Computed values

| Crystal | Symmetry | Case | Theory | Remark | VBM depth below vacuum [eV] | lab value |
|---|---|---|---|---|---|---|
| half-Heusler HfIrSb | F-43m | (100) surface, ending in half a plane of Ir over HfSb, from the bulk band edges | DFT-r2SCAN | - | 4.5 | - |
| AgCuAl2Se4 | I-42m | (102) surface, ending in Se over AgCuAl2Se2, from the bulk band edges | DFT-HSE06 | - | 5.9 | - |
| La2MnVO6 (lanthanum manganese vanadium oxide) | P21/c | (001) surface, terminated by 2 O, with MnV beneath, from the bulk band edges | r2SCAN+U | - | 4.5 | - |
| trigonal Se | P3121 | (11-20) surface, Se-terminated, with 2 Se beneath, from the bulk band edges | r2SCAN+rVV10 | - | 5.4 | Se (P3121): ionisation energy = 6 eV (photoemission threshold) |
| NaPr2IrO6 (sodium praseodymium iridium oxide) | P21/c | (001) surface, terminated by 2 O, with NaIr beneath, from the bulk band edges | DFT-HSE06 | 4f levels left out | 5.8 | - |
| CaBi2PdO6 | R3 | (10-14) surface, ending in O over O, O and 2 Bi, from the bulk band edges | DFT-HSE06 | - | 6.7 | - |
| Mg4Te3S | Pmn21 | (110) surface, Te-terminated, with Mg and Te beneath, from the bulk band edges | r2SCAN+rVV10 | - | 6.3 | - |
| NaMo6Cl13 (sodium molybdenum chloride) | P-1 | (01-1) surface, terminated by Na (out of NaCl), with Cl (out of NaCl) and Cl beneath, from the bulk band edges | DFT-HSE06 | - | 6.9 | - |